First-principles data

## Cu2InS3 in Fdd2, neutral Cu vacancy
DFT-r2SCAN results
net moment change per monovacancy (ΔM_vac): 0.00 μ_B

## cubic silver iridium sulfide (AgIr2S4) in #227, neutral point defect Va(S)
DFT-r2SCAN results
net moment change per monovacancy (ΔM_vac): 0.00 μ_B

## cubic LiSr4B3N6 in #229, neutral point defect Va(N)
DFT-r2SCAN results
remark: unsure
net moment change per monovacancy (ΔM_vac): 0.00 μ_B

## hexagonal intermetallic Y2In in #194, neutral point defect Va(Y)
DFT-r2SCAN results
net moment change per monovacancy (ΔM_vac): -2.61 μ_B

## orthorhombic rubidium silver niobium telluride (Rb2AgNbTe4) in #70, neutral point defect Va(Ag)
r2SCAN+rVV10 results
net moment change per monovacancy (ΔM_vac): 0.00 μ_B

## Sc2Mo3O12 in Pbcn, neutral Mo vacancy
DFT-r2SCAN results
net moment change per monovacancy (ΔM_vac): 2 μ_B

## pyrargyrite silver thioantimonite, neutral point defect Va(S)
DFT-r2SCAN results
net moment change per monovacancy (ΔM_vac): 0.00 μ_B

## cubic ruthenium germanide (Ru3Ge7) in #229, neutral point defect Va(Ru)
DFT-r2SCAN results
net moment change per monovacancy (ΔM_vac): 0.00 μ_B

## orthorhombic Tl2Ag2GeTe4 in #72, neutral point defect Va(Ag)
r2SCAN+rVV10 results
net moment change per monovacancy (ΔM_vac): 0.00 μ_B

## trigonal magnesium zinc oxide (MgZn4O5) in #156, neutral point defect Va(O)
DFT-r2SCAN results
net moment change per monovacancy (ΔM_vac): 0.00 μ_B

## hexagonal GST, neutral point defect Va(Ge)
r2SCAN+rVV10 results
net moment change per monovacancy (ΔM_vac): 0.00 μ_B

## sulvanite Cu3NbTe4 in P-43m, neutral Cu vacancy
r2SCAN+rVV10 results
net moment change per monovacancy (ΔM_vac): 0.00 μ_B